Simulation summary

ZnY₂Pd₃ (P4/mmm, tetragonal), +2% biaxial strain in the (001) plane
functional: r²SCAN
crystal density: 8.018 g/cc

NbCu7 (Fm-3m)
functional: GGA-PBEsol
crystal density: 9.022 g/cc
mean NN distance: 2.596 Å
cell parameter a: 7.343 Å
mean distance between the copper site and the 12 closest atoms: 2.596 Å

Mo₅V₃ (Cmmm, orthorhombic)
functional: GGA-PBEsol
crystal density: 9.137 g/cc
mean NN distance: 2.638 Å
cell parameter a: 6.125 Å
b: 8.666 Å
c: 4.332 Å
mean distance between the vanadium site and the 8 closest atoms: 2.651 Å

C₅H₄N₂O₃Te₂ (P1̄, triclinic)
functional: HSE06+D3
crystal density: 2.889 g/cc
mean NN distance: 1.271 Å
cell parameter a: 6.374 Å
b: 8.160 Å
c: 10.11 Å
mean distance between the tellurium site and the 2 closest atoms: 2.112 Å

scandium dodecaboride (Fm3̄m, cubic)
functional: GGA-PBEsol
crystal density: 2.893 g/cc
mean NN distance: 1.766 Å
cell parameter a: 7.374 Å
mean distance between the scandium site and the 24 closest atoms: 2.740 Å
expt.: density = 2.836 g/cm³ (cubic, X-ray density), a = 7.422 Å (UB12 type, X-ray powder diffraction)

Nb₇Ge (Pm3̄, cubic)
functional: r²SCAN
crystal density: 8.463 g/cc
mean NN distance: 2.657 Å
cell parameter a: 5.215 Å
average distance from the Nb site to the atoms in its nearest-neighbour shell: 3.015 Å

NaGaTe₂ (P4̄m2, tetragonal)
functional: r²SCAN
crystal density: 4.224 g/cc
mean NN distance: 2.749 Å
cell parameter a: 4.290 Å
c: 7.431 Å
mean distance between the sodium site and the 4 closest atoms: 3.043 Å

ZnInSnN₃ (Cc, monoclinic)
functional: HSE
crystal density: 6.664 g/cc
mean NN distance: 2.059 Å
cell parameter a: 10.33 Å
b: 5.935 Å
c: 5.544 Å
conventional-cell β: 90.04 °

LuNi₂Ge₂ (I4/mmm, tetragonal)
functional: GGA-PBEsol
crystal density: 9.581 g/cc
mean NN distance: 2.462 Å
cell parameter a: 3.949 Å
c: 9.728 Å
mean distance between the lutetium site and the 16 closest atoms: 3.090 Å

NbWAu8 (P4/m)
functional: r²SCAN
crystal density: 17.85 g/cc
mean NN distance: 2.827 Å
cell parameter a: 6.394 Å
c: 4.215 Å
mean distance between the gold site and the 12 closest atoms: 2.905 Å

CoPdSn₆ (R3̄, rhombohedral)
functional: GGA-PBEsol
crystal density: 7.860 g/cc
mean NN distance: 2.505 Å
cell parameter a: 6.078 Å
c: 17.39 Å
mean distance between the palladium site and the 6 closest atoms: 2.665 Å

ZrTaHf₆ (Amm2, orthorhombic)
functional: r²SCAN
crystal density: 12.74 g/cc
mean NN distance: 2.988 Å
cell parameter a: 4.703 Å
b: 7.873 Å
c: 9.455 Å
average distance from the Hf site to the atoms in its nearest-neighbour shell: 3.243 Å